{"formula": "monoclinic GeSbO3(AsO4)", "sg": "#4", "xc": "r2SCAN+rVV10", "net moment [μB per atom]": 0.0}
{"formula": "rhombohedral Ba2Ta15O32", "sg": "#148", "xc": "r2SCAN", "net moment [μB per atom]": 0.0}
{"formula": "orthorhombic Li4SrO", "sg": "#47", "xc": "r2SCAN", "net moment [μB per atom]": 0.0}
{"formula": "tetragonal Dy3NpO8", "sg": "#139", "xc": "r2SCAN", "remark": "4f moments left out", "net moment [μB per atom]": 0.0}
{"formula": "monoclinic Ti4Ta2O13", "sg": "#12", "xc": "r2SCAN", "net moment [μB per atom]": 0.0}
{"formula": "NiPt6Ga2", "sg": "C2/m", "xc": "r2SCAN", "net moment [μB per atom]": 0.0}
{"formula": "orthorhombic BaAl4", "sg": "#74", "xc": "r2SCAN", "net moment [μB per atom]": 0.0}
{"formula": "Ni15O16", "sg": "R-3m", "xc": "r2SCAN", "remark": "the magnetic order is undecided", "net moment [μB per atom]": 0.0}